First-principles data

cubic SrF2 (No. 225) by PBEsol (remark: doubtful) → hole mass (harmonic mean over directions) 2.115 m_e
zinc blende BeS (No. 216) by PBEsol → hole mass (harmonic mean over directions) 0.452 m_e
hexagonal CdSe, external pressure of 1 GPa by rSCAN → hole mass (harmonic mean over directions) 0.265 m_e [measured: CdSe (P63mc) at ambient pressure: hole mass 0.6 m_e]
rock-salt BaS (Fm-3m), +2% biaxial strain in the (001) plane, other dimensions held by GLLB-SC → hole mass (harmonic mean over directions) 0.696 m_e
Al2GaP2Sb (No. 119) by WC (remark: doubtful) → hole mass (harmonic mean over directions) 0.224 m_e
NiHfGe (No. 216) by r2SCAN → hole mass (harmonic mean over directions) 0.481 m_e, shear modulus (Hill average) 93.23 GPa, Young's modulus (Hill average) 234.0 GPa, elastic constant C11 277.6 GPa, elastic constant C12 99.97 GPa
CaCN2 (No. 166), external pressure of 6 GPa by PBEsol → hole mass (harmonic mean over directions) 0.762 m_e, elastic constant C11 125.8 GPa, elastic constant C12 61.99 GPa, elastic constant C13 85.51 GPa, elastic constant C33 263.8 GPa
wurtzite SiGe (P63mc), -2.4% biaxial strain in the (0001) plane by PBEsol (remark: doubtful: the gap is so narrow that the bands may be inverted) → hole mass (harmonic mean over directions) 0.188 m_e